First-principles data

monoclinic Al1 Ga1 Te3 (Cc, No. 9), (010)-oriented surface by r2SCAN -> surface energy 0.35 J/m²